We ran PBEsol+DMFT on TiC (titanium carbide) (space group P63/mmc, no. 194) (at 6 GPa) and found that its highest long-lived on-site d-electron moment in the paramagnetic (PM) phase is 0.051 Bohr magnetons, its largest unscreened (instantaneous) d-shell local moment is 1.467 Bohr magnetons and its m*/m_band is 1.054.
We ran PBEsol+DMFT on the Ru-Fe-Al compound Ru2FeAl (space group Fm-3m, no. 225) (-0.8% biaxial strain in the (110) plane) (remark: not the ground state) and found that its highest long-lived on-site d-electron moment in the paramagnetic (PM) phase is 2.493 Bohr magnetons and its largest unscreened (instantaneous) d-shell local moment is 2.756 Bohr magnetons.
When HfVO4 (hafnium vanadium oxide) (space group P-421m, no. 113) (on the lattice of HfNbO4) is calculated with PBEsol+DMFT, the highest long-lived on-site d-electron moment in the paramagnetic (PM) phase is 0.956 Bohr magnetons and the largest unscreened (instantaneous) d-shell local moment is 1.548 Bohr magnetons.
We ran PBEsol+DMFT on Cr2N4NbW4Zr (space group I4mm, no. 107) (-2.4% uniaxial strain along [001]) and found that its highest long-lived on-site d-electron moment in the paramagnetic (PM) phase is 0.100 Bohr magnetons, its largest unscreened (instantaneous) d-shell local moment is 1.804 Bohr magnetons and its m*/m_band is 1.050.